{"compound": "the reaction Nb(CH3)3Cl2* → Nb(CH3)2Cl2* + CH3* on Si-terminated NbSi2(10-12) precovered with 3.3 N(CH3)2 per nm²", "system": "1.53 nm² cell", "method": "harmonic transition-state theory on optB88-vdW//rev-vdW-DF2", "remark": "the same calculation in rev-vdW-DF2 missed its lab check on clean surfaces' barriers; the layer rearranges into a higher form than its reference, and a lower one may exist; the search may have missed a lower arrangement of the layer; may be too fast, as any rise to the separated fragments isn't counted", "log10 of the forward rate constant in s⁻¹ (200 °C)": 10.9, "log10 of the forward rate constant in s⁻¹ (300 °C)": 11.3, "log10 of the forward rate constant in s⁻¹ (400 °C)": 11.6, "log10 of the reaction probability per collision from the gas (300 °C, if the layer doesn't block it)": -4.5}
{"compound": "reaction Mo((CH3)3CN)2(N(CH3)2)2* → Mo((CH3)3CN)2(CH3NCH2)(N(CH3)2)* + H* on Mo(321) precovered with 16.2 B per nm²", "system": "slab cell with a surface area of 1.67 nm²", "method": "harmonic transition-state theory on optB88-vdW//rev-vdW-DF2", "remark": "the same calculation in rev-vdW-DF2 missed its lab check on clean surfaces' barriers; an adsorbed state may be short-lived; the barrier may be far too high, as the path may not begin at the reactant's lowest pose; only an estimate, as no saddle converged; may be too fast, as any rise to the separated fragments isn't counted", "log10 of the forward rate constant in s⁻¹ (200 °C)": -1.9, "log10 of the forward rate constant in s⁻¹ (300 °C)": 0.8, "log10 of the forward rate constant in s⁻¹ (400 °C)": 2.7}
{"compound": "the reaction Ir(CH2CHCH2)(CO)3* → Ir(CH2CHCH2)(CO)2* + CO* on Ir(111) precovered with 5.6 NH per nm²", "system": "1.61 nm² cell", "method": "harmonic transition-state theory on optB88-vdW//rev-vdW-DF2", "remark": "the same calculation in rev-vdW-DF2 missed its lab check on clean surfaces' barriers; a bond is so stretched that an adsorbate may be little more than its pieces; a ligand is bound by another atom than usual; the layer rearranges into a higher form than its reference, and a lower one may exist; an adsorbed state may be short-lived; the layer has a lower arrangement that the search missed; the search may have missed a lower arrangement of the layer; may be too fast, as any rise to the separated fragments isn't counted", "log10 of the forward rate constant in s⁻¹ (200 °C)": 12.6, "log10 of the forward rate constant in s⁻¹ (300 °C)": 12.6, "log10 of the forward rate constant in s⁻¹ (400 °C)": 12.6}
{"compound": "Si2H6(ads) → SiH3SiH2(ads) + H(ads) on TiSi(210) (Si termination, b < c < a setting)", "method": "harmonic transition-state theory on rev-vdW-DF2", "remark": "this method missed its lab check on barriers; an adsorbate has partly split; the barrier may be far too high, as the path may not begin at the reactant's lowest pose; no saddle, as the path falls straight to the products", "log10 of the forward rate constant in s⁻¹ (200 °C)": 10.2, "log10 of the forward rate constant in s⁻¹ (300 °C)": 10.7, "log10 of the forward rate constant in s⁻¹ (400 °C)": 11.0}
{"compound": "CHCCHCHO* + O* → CHCCHCO* + OH* on Rh(100)", "method": "harmonic transition-state theory on rev-vdW-DF2", "remark": "this method missed its lab check on barriers", "log10 of the forward rate constant in s⁻¹ (200 °C, per site at unit coverages)": -0.9, "log10 of the forward rate constant in s⁻¹ (300 °C, per site at unit coverages)": 1.6, "log10 of the forward rate constant in s⁻¹ (400 °C, per site at unit coverages)": 3.3, "log10 of the backward rate constant in s⁻¹ (300 °C, per site at unit coverages)": 0.8}
{"compound": "the reaction Cu(Me-amd)* → Cu(CH3NC(CH3)NCH2)* + H* on Al-terminated θ-CuAl2(001) precovered with 2.7 CH3CH(CH2)CH3 per nm²", "system": "1.46 nm² cell, Me-amd: N,N'-dimethylacetamidinate", "method": "harmonic transition-state theory on rev-vdW-DF2", "remark": "this method missed its lab check on clean surfaces' barriers; the surface itself rearranges; the layer rearranges into a higher form than its reference, and a lower one may exist; the search may have missed a lower arrangement of the layer; may be too fast, as any rise to the separated fragments isn't counted", "log10 of the forward rate constant in s⁻¹ (200 °C)": 4.6, "log10 of the forward rate constant in s⁻¹ (300 °C)": 5.9, "log10 of the forward rate constant in s⁻¹ (400 °C)": 6.8, "log10 of the reaction probability per collision from the gas (300 °C, if the layer doesn't block it)": 0.0}
{"compound": "the reaction Ru(C2H5)Cp(CO)2* + O* → Ru(C2H4)Cp(CO)2* + OH* on Ru(0001) precovered with 5.0 O per nm²", "system": "1.59 nm² cell", "method": "harmonic transition-state theory on rev-vdW-DF2", "remark": "this method missed its lab check on clean surfaces' barriers; may be too fast, as any rise to the separated fragments isn't counted", "log10 of the forward rate constant in s⁻¹ (200 °C, per site at unit coverages)": -3.9, "log10 of the forward rate constant in s⁻¹ (300 °C, per site at unit coverages)": -1.1, "log10 of the forward rate constant in s⁻¹ (400 °C, per site at unit coverages)": 0.9}
{"compound": "reaction MoF* → Mo* + F* on Si-terminated Mo3Si(110) precovered with 14.8 Si per nm²", "system": "slab cell with a surface area of 1.35 nm²", "method": "harmonic transition-state theory on r2SCAN+rVV10//rev-vdW-DF2", "remark": "the same calculation in rev-vdW-DF2 missed its lab check on clean surfaces' barriers; the surface itself rearranges; the layer has a lower arrangement that the search missed; the barrier may be too high, as the path starts above the reactants' lowest state; the saddle has no imaginary mode on a rigid slab; a lower path, on which other bonds change too, may exist", "log10 of the forward rate constant in s⁻¹ (200 °C)": 2.6, "log10 of the forward rate constant in s⁻¹ (300 °C)": 4.3, "log10 of the forward rate constant in s⁻¹ (400 °C)": 5.5}
{"compound": "reaction Ta(N(CH3)2)5(NH2)* → Ta(HN(CH3)2)(N(CH3)2)4(NH)* on N-terminated ε-TaN(10-11)", "method": "harmonic transition-state theory on RPBE//rev-vdW-DF2", "remark": "only an estimate, as no saddle converged; further bonds break past the saddle", "log10 of the forward rate constant in s⁻¹ (200 °C)": -1.5, "log10 of the forward rate constant in s⁻¹ (300 °C)": 0.9, "log10 of the forward rate constant in s⁻¹ (400 °C)": 2.6, "log10 of the backward rate constant in s⁻¹ (300 °C)": -5.3}
{"compound": "Ni(CH2CHCH2)2* → Ni(CH2CHCH2)* + CH2CHCH2* on Cl-precovered, Si-terminated NiSi2(111) (7.8 Cl/nm²)", "system": "slab cell with a surface area of 1.15 nm²", "method": "harmonic transition-state theory on optB88-vdW//rev-vdW-DF2", "remark": "the same calculation in rev-vdW-DF2 missed its lab check on clean surfaces' barriers; it may split as it lands; the surface itself rearranges; the layer rearranges into a higher form than its reference, and a lower one may exist; may be too fast, as any rise to the separated fragments isn't counted", "log10 of the forward rate constant in s⁻¹ (200 °C)": 0.2, "log10 of the forward rate constant in s⁻¹ (300 °C)": 2.1, "log10 of the forward rate constant in s⁻¹ (400 °C)": 3.4}
{"compound": "surface step Ni(CH2CHCH2)2(ads) → Ni(CH2CHCH2)(ads) + CH2CHCH2(ads) on Ni/Si-terminated NiSi(111) with a preadsorbed Cl coverage of 5.2 nm⁻²", "system": "slab cell with a surface area of 1.16 nm²", "method": "harmonic transition-state theory on rev-vdW-DF2", "remark": "this method missed its lab check on clean surfaces' barriers; the layer rearranges into a higher form than its reference, and a lower one may exist; the search may have missed a lower arrangement of the layer; may be too fast, as any rise to the separated fragments isn't counted", "log10 of the forward rate constant in s⁻¹ (200 °C)": 11.6, "log10 of the forward rate constant in s⁻¹ (300 °C)": 11.9, "log10 of the forward rate constant in s⁻¹ (400 °C)": 12.1, "log10 of the reaction probability per collision from the gas (300 °C, if the layer doesn't block it)": 0.0}
{"compound": "surface reaction Al(CH3)3(ads) + NiCl2(ads) → Al(CH3)3Cl(ads) + NiCl(ads) on Ni(111)", "method": "harmonic transition-state theory on r2SCAN+rVV10//rev-vdW-DF2", "remark": "the same calculation in rev-vdW-DF2 missed its lab check on barriers; only an estimate, as no saddle converged", "log10 of the forward rate constant in s⁻¹ (200 °C, per site at unit coverages)": 7.1, "log10 of the forward rate constant in s⁻¹ (300 °C, per site at unit coverages)": 7.9, "log10 of the forward rate constant in s⁻¹ (400 °C, per site at unit coverages)": 8.5}
{"compound": "reaction AlH3(N(CH3)3)* → AlH2(N(CH3)3)* + H* on Al/Co-terminated CoAl(110) precovered with 14.3 Al per nm²", "system": "slab cell with a surface area of 0.91 nm²", "method": "harmonic transition-state theory on rev-vdW-DF2", "remark": "this method missed its lab check on clean surfaces' barriers; the barrier may be too high, as the path starts above the reactants' lowest state; may be too fast, as any rise to the separated fragments isn't counted", "log10 of the forward rate constant in s⁻¹ (200 °C)": 9.0, "log10 of the forward rate constant in s⁻¹ (300 °C)": 9.9, "log10 of the forward rate constant in s⁻¹ (400 °C)": 10.5, "log10 of the reaction probability per collision from the gas (300 °C)": 0.0}
{"compound": "the reaction Pt(cyclo[CCHCHCHCH])* → Pt* + cyclo[CCHCHCHCH]* on Pt(111)", "method": "harmonic transition-state theory on r2SCAN+rVV10//rev-vdW-DF2", "remark": "the same calculation in rev-vdW-DF2 missed its lab check on barriers; an adsorbate's ring lies on the surface, and has nearly left its metal; the saddle has no imaginary mode on a rigid slab", "log10 of the forward rate constant in s⁻¹ (200 °C)": 2.8, "log10 of the forward rate constant in s⁻¹ (300 °C)": 4.6, "log10 of the forward rate constant in s⁻¹ (400 °C)": 5.9}
{"compound": "Al(N(CH3)2)Cl* → Al(N(CH3)2)* + Cl* on Al-terminated NiAl(100)", "method": "harmonic transition-state theory on rev-vdW-DF2", "remark": "this method missed its lab check on barriers", "log10 of the forward rate constant in s⁻¹ (200 °C)": 6.9, "log10 of the forward rate constant in s⁻¹ (300 °C)": 7.8, "log10 of the forward rate constant in s⁻¹ (400 °C)": 8.4, "log10 of the backward rate constant in s⁻¹ (300 °C, per site at unit coverages)": 7.7}
{"compound": "reaction Hf(MeCp)N* + H* → HfN* + MeCpH* on Hf/N-terminated HfN(100)", "system": "MeCpH: 1-methylcyclopentadiene", "method": "harmonic transition-state theory on RPBE//rev-vdW-DF2", "remark": "close to its periodic image, so may depend on the cell's size; the path's real top is probably higher; only an estimate, as no saddle converged", "log10 of the forward rate constant in s⁻¹ (200 °C, per site at unit coverages)": -10.1, "log10 of the forward rate constant in s⁻¹ (300 °C, per site at unit coverages)": -6.2, "log10 of the forward rate constant in s⁻¹ (400 °C, per site at unit coverages)": -3.4, "log10 of the backward rate constant in s⁻¹ (300 °C, per site at unit coverages)": 8.3}
{"compound": "reaction Co(iPr-dad)2* → Co(CH3CH(CH3)NCHCNCH(CH3)CH3)(iPr-dad)* + H* on Si-terminated CoSi2(111) precovered with 16.1 Si per nm²", "system": "1.49 nm² cell, iPr-dad: 1,4-diisopropyl-1,4-diazabutadiene", "method": "harmonic transition-state theory on optB88-vdW//rev-vdW-DF2", "remark": "the same calculation in rev-vdW-DF2 missed its lab check on clean surfaces' barriers; the barrier may be too high, as the path starts above the reactants' lowest state; may be too fast, as any rise to the separated fragments isn't counted", "log10 of the forward rate constant in s⁻¹ (200 °C)": 2.5, "log10 of the forward rate constant in s⁻¹ (300 °C)": 4.2, "log10 of the forward rate constant in s⁻¹ (400 °C)": 5.4, "log10 of the reaction probability per collision from the gas (300 °C)": -1.2}
{"compound": "elementary step SiH3CH3(ads) → SiH2CH3(ads) + H(ads) on CH2CHCH2-precovered (2.9 nm⁻²) δ-Ni2Si(100) with Ni termination, indexed in the b < a < c setting", "system": "slab cell with a surface area of 1.05 nm²", "method": "harmonic transition-state theory on rev-vdW-DF2", "remark": "this method missed its lab check on clean surfaces' barriers; the layer rearranges into a higher form than its reference, and a lower one may exist", "log10 of the forward rate constant in s⁻¹ (200 °C)": 13.0, "log10 of the forward rate constant in s⁻¹ (300 °C)": 13.0, "log10 of the forward rate constant in s⁻¹ (400 °C)": 13.0, "log10 of the backward rate constant in s⁻¹ (300 °C, per site at unit coverages)": 12.0, "log10 of the reaction probability per collision from the gas (300 °C, if the layer doesn't block it)": 0.0}
{"compound": "SiH3Cl* dissociation to SiH3* + Cl* on the (10-12) face of Si-terminated TaSi2 carrying 3.9 N(CH3)2 per nm²", "system": "slab cell with a surface area of 1.53 nm²", "method": "harmonic transition-state theory on r2SCAN+rVV10//rev-vdW-DF2", "remark": "the same calculation in rev-vdW-DF2 missed its lab check on clean surfaces' barriers; a pose with a barely broken bond is lower; an adsorbed state may be short-lived; the layer rearranges into a higher form than its reference, and a lower one may exist", "log10 of the forward rate constant in s⁻¹ (200 °C)": 0.6, "log10 of the forward rate constant in s⁻¹ (300 °C)": 2.4, "log10 of the forward rate constant in s⁻¹ (400 °C)": 3.6}
{"compound": "TiSi2(131) surface step SiHBr3(ad) → SiBr3(ad) + H(ad) (Strukturbericht C54, Si/Ti-terminated, cell edges a < b < c)", "method": "harmonic transition-state theory on r2SCAN+rVV10//rev-vdW-DF2", "remark": "the same calculation in rev-vdW-DF2 missed its lab check on barriers; it probably has a faster way to split", "log10 of the forward rate constant in s⁻¹ (200 °C)": 12.3, "log10 of the forward rate constant in s⁻¹ (300 °C)": 12.4, "log10 of the forward rate constant in s⁻¹ (400 °C)": 12.5, "log10 of the backward rate constant in s⁻¹ (300 °C, per site at unit coverages)": 0.1, "log10 of the reaction probability per collision from the gas (300 °C)": 0.0}
{"compound": "Al(CH3)2Cl* → Al(CH3)Cl* + CH3* on N(CH3)2-precovered (4.3 nm⁻²) Al/Sc-terminated Al3Sc(111)", "system": "slab cell with a surface area of 1.16 nm²", "method": "harmonic transition-state theory on RPBE//rev-vdW-DF2", "remark": "the surface itself rearranges; the layer rearranges into a higher form than its reference, and a lower one may exist; an adsorbed state may be short-lived; the saddle has no imaginary mode on a rigid slab; may be too fast, as any rise to the separated fragments isn't counted; the reactant is unbound in this method, so this means little", "log10 of the forward rate constant in s⁻¹ (200 °C)": -18.8, "log10 of the forward rate constant in s⁻¹ (300 °C)": -13.5, "log10 of the forward rate constant in s⁻¹ (400 °C)": -9.7}
{"compound": "reaction H2* + Cl* → HCl* + H* on Al-terminated Al3Ta(110) precovered with 8.6 Cl per nm²", "system": "slab cell with a surface area of 1.4 nm²", "method": "harmonic transition-state theory on rev-vdW-DF2", "remark": "this method missed its lab check on clean surfaces' barriers; the surface itself rearranges; an adsorbed state may be short-lived; the layer has a lower arrangement that the search missed; may include a further rebuilding of the surface", "log10 of the forward rate constant in s⁻¹ (200 °C, per site at unit coverages)": -9.0, "log10 of the forward rate constant in s⁻¹ (300 °C, per site at unit coverages)": -5.8, "log10 of the forward rate constant in s⁻¹ (400 °C, per site at unit coverages)": -3.6}
{"compound": "WF6* → WF5* + F* over Si-terminated tetragonal WSi2(112) in the presence of 4.8 CH3 per nm²", "system": "slab cell with a surface area of 1.24 nm²", "method": "harmonic transition-state theory on RPBE//rev-vdW-DF2", "remark": "the layer rearranges into a higher form than its reference, and a lower one may exist; DFT didn't follow the whole path; may be too fast, as any rise to the separated fragments isn't counted", "log10 of the forward rate constant in s⁻¹ (200 °C)": -15.9, "log10 of the forward rate constant in s⁻¹ (300 °C)": -11.0, "log10 of the forward rate constant in s⁻¹ (400 °C)": -7.5, "log10 of the reaction probability per collision from the gas (300 °C, if the layer doesn't block it)": -26.3}
{"compound": "RuAl(110) surface reaction AlH(N(CH3)3) → Al(N(CH3)3) + H (Al/Ru termination, all species adsorbed)", "method": "harmonic transition-state theory on RPBE//rev-vdW-DF2", "log10 of the forward rate constant in s⁻¹ (200 °C)": 12.9, "log10 of the forward rate constant in s⁻¹ (300 °C)": 13.0, "log10 of the forward rate constant in s⁻¹ (400 °C)": 13.1, "log10 of the backward rate constant in s⁻¹ (300 °C, per site at unit coverages)": 13.1}